DFT results

- Ni4TiAs2 (P42/mnm): DFT (r2SCAN) magnetic moment 0.1 μB/atom
- ZrSiO3 (R-3): r²SCAN+U+rVV10 magnetic moment 0.0 μB/atom
- Sc6Se2S3 (C2/m): DFT (r2SCAN) magnetic moment 0.0 μB/atom
- YLa31 (Pm-3m): DFT (r2SCAN) magnetic moment 0.0 μB/atom
- Sn2ZnBeAs4 (I-4): HSEsol magnetic moment 0.0 μB/atom
- FeAl2O4 (I41/amd): r²SCAN+U magnetic moment 0.0 μB/atom
- Co4Ti4Ge7 (I4/mmm): DFT-PBEsol magnetic moment 0.0 μB/atom
- AgV(SO4)2 (C2/m): r²SCAN+U (remark: the magnetic order is undecided) magnetic moment 0.2 μB/atom
- Co4Ni3 (P63/m): DFT (r2SCAN) magnetic moment 1.3 μB/atom
- P4S5 (P21): r²SCAN+rVV10 magnetic moment 0.0 μB/atom
- Ag5LaF8 (I-4m2): r²SCANh magnetic moment 0.0 μB/atom
- Pb2GaSb (I-42d): r²SCAN+rVV10 magnetic moment 0.0 μB/atom
- RhPrBr (P-3m1): r²SCAN+rVV10 (remark: 4f moments left out) magnetic moment 0.0 μB/atom
- HoLiO2 (P21/c): DFT (r2SCAN) (remark: 4f moments left out) magnetic moment 0.0 μB/atom
- AgSc3N (Imma): DFT (r2SCAN) magnetic moment 0.0 μB/atom
- Rh7Ru5 (Amm2): r²SCAN+rVV10 magnetic moment 0.0 μB/atom
- Zn3Mo (Pm-3m): DFT-PBEsol magnetic moment 0.0 μB/atom
- La2MgPtO6 (P21/c): DFT (r2SCAN) magnetic moment 0.0 μB/atom
- PaSr3O6 (R-3): DFT (r2SCAN) magnetic moment 0.1 μB/atom
- SnRhCuS4 (Imma): r²SCAN+rVV10 magnetic moment 0.0 μB/atom
- Ir7Zr (Fm-3m): DFT (r2SCAN) magnetic moment 0.0 μB/atom
- Zn8Ga15WO32 (R-3m): r²SCANh (remark: the magnetic order is undecided) magnetic moment 0.1 μB/atom
- Ag2RbSbS4 (P3221): DFT (r2SCAN) magnetic moment 0.0 μB/atom
- Sn4CuS8 (F-43m): r²SCAN+rVV10 magnetic moment 0.0 μB/atom